| formula | space group | experimental value | theory | remark | result |
|---|---|---|---|---|---|
| Ti2InC MAX phase | - | - | PBE0 | the same as without the splitting, since it is a metal in PBE0 | highest phonon at Γ with LO-TO splitting 656 cm⁻¹ |
| AlB2-type MgB2 | P6/mmm | - | r2SCAN+rVV10 | the same as without the splitting, since it is a metal in r²SCAN+rVV10 | highest phonon at Γ with LO-TO splitting 708 cm⁻¹ |
| calcite-type FeBO3 | No. 167 | - | HSEsol | - | highest phonon at Γ with LO-TO splitting 1408 cm⁻¹ |
| Si | - | zone-centre LO phonon = 63 meV (300 K) | PET-OMAD, harmonic, on a structure that the potential relaxed and DFT didn't | the same as without the splitting, since it has no polar mode | highest phonon at Γ with LO-TO splitting 506 cm⁻¹ |
| delafossite CuGaO2 | R-3m | - | r2SCAN meta-GGA | - | highest phonon at Γ with LO-TO splitting 755 cm⁻¹ |
| monoclinic Na2Ti3O7 | No. 11 | - | r2SCANh | - | highest phonon at Γ with LO-TO splitting 977 cm⁻¹ |
| fluorite CdF2 | Fm-3m | zone-centre LO phonon = 384 cm⁻¹ (fluorite, single crystal, 295 K) | r2SCAN0 | - | highest phonon at Γ with LO-TO splitting 402 cm⁻¹; LO phonon at Γ 402 cm⁻¹ |
| Cs2HfF6 | P-3m1 | - | HSE06+D3 | - | highest phonon at Γ with LO-TO splitting 587 cm⁻¹ |
| alpha-Mn3O4 | - | - | DFT (PBE) | - | highest phonon at Γ with LO-TO splitting 614 cm⁻¹ |
| AlN | - | zone-centre LO phonon = 912 cm⁻¹ (hexagonal, single crystal, E1, infrared spectroscopy) | r2SCAN0 | - | highest phonon at Γ with LO-TO splitting 955 cm⁻¹ |
| hcp Zn | P63/mmc | - | revPBE+D3 | the same as without the splitting, since it has no polar mode | highest phonon at Γ with LO-TO splitting 192 cm⁻¹ |
| Ruddlesden-Popper Sr2TiO4 | No. 139 | - | r2SCAN+D4 | - | highest phonon at Γ with LO-TO splitting 734 cm⁻¹ |
| cubic CdO | No. 225 | zone-centre LO phonon = 527 cm⁻¹ (cubic) | vdW-DF2 | the same as without the splitting, since it is a metal in vdW-DF2 | highest phonon at Γ with LO-TO splitting 210 cm⁻¹ |
| Ca12Al14O33 | I-4 | - | r2SCAN+rVV10 | - | highest phonon at Γ with LO-TO splitting 940 cm⁻¹ |
| rock-salt NaCl | Fm-3m | zone-centre LO phonon = 33 meV | r2SCAN+rVV10 | - | highest phonon at Γ with LO-TO splitting 269 cm⁻¹; LO phonon at Γ 269 cm⁻¹ |
| orthorhombic ZrSnS3 | No. 62 | - | B3LYP | it relaxed far from the starting structure | highest phonon at Γ with LO-TO splitting 330 cm⁻¹ |
| hexagonal CdS | - | zone-centre LO phonon = 305 cm⁻¹ (wurtzite, A1, approximate) | r2SCAN+D4 | - | highest phonon at Γ with LO-TO splitting 300 cm⁻¹ |
| perovskite KCuF3 | No. 140 | - | PBE0 | - | highest phonon at Γ with LO-TO splitting 547 cm⁻¹ |
| T′-Nd2CuO4 | No. 139 | - | RPBE | the same as without the splitting, since it is a metal in RPBE | highest phonon at Γ with LO-TO splitting 477 cm⁻¹ |
| rock-salt LaS | No. 225 | - | optB88-vdW | the same as without the splitting, since it is a metal in optB88-vdW | highest phonon at Γ with LO-TO splitting 259 cm⁻¹ |
| rhombohedral Nb3Br8 | No. 166 | - | DFT (PBE) | - | highest phonon at Γ with LO-TO splitting 295 cm⁻¹ |
| KNb3O8 | Cmcm | - | DFT (PBE) | - | highest phonon at Γ with LO-TO splitting 964 cm⁻¹ |
| AlTi4N3 | P63/mmc | - | vdW-DF3-opt2 | the same as without the splitting, since it is a metal in vdW-DF3-opt2 | highest phonon at Γ with LO-TO splitting 614 cm⁻¹ |
| ilmenite-type CoTiO3 | - | - | optB86b-vdW | the same as without the splitting, since it is a metal in optB86b-vdW | highest phonon at Γ with LO-TO splitting 646 cm⁻¹ |
| K3YF6 | P21/c | - | r2SCAN+D4 | - | highest phonon at Γ with LO-TO splitting 473 cm⁻¹ |
| Ta2AlC MAX phase | - | - | RPBE | the same as without the splitting, since it is a metal in RPBE | highest phonon at Γ with LO-TO splitting 650 cm⁻¹ |
| YbTe | Fm-3m | zone-centre LO phonon = 145 cm⁻¹ (IR) | SCAN | the same as without the splitting, since it is a metal in SCAN | highest phonon at Γ with LO-TO splitting 118 cm⁻¹ |
| rock-salt SrS | - | zone-centre LO phonon = 282 cm⁻¹ | DFT-LDA | - | highest phonon at Γ with LO-TO splitting 291 cm⁻¹; LO phonon at Γ 291 cm⁻¹ |
| galena (PbS) | No. 225 | zone-centre LO phonon = 212 cm⁻¹ (NaCl type, 300 K) | revPBE | - | highest phonon at Γ with LO-TO splitting 205 cm⁻¹; LO phonon at Γ 205 cm⁻¹ |
| rock-salt CoO | Fm-3m | zone-centre LO phonon = 542 cm⁻¹ (NaCl structure) | r2SCAN+D3 | D3 may have made this false; with HSE06's ε∞ | highest phonon at Γ with LO-TO splitting 572 cm⁻¹; LO phonon at Γ 572 cm⁻¹ |
| 9R-BaRuO3 | - | - | MS2 | the same as without the splitting, since it is a metal in MS2 | highest phonon at Γ with LO-TO splitting 638 cm⁻¹ |
| m-LaVO4 | - | - | B3LYP | - | highest phonon at Γ with LO-TO splitting 946 cm⁻¹ |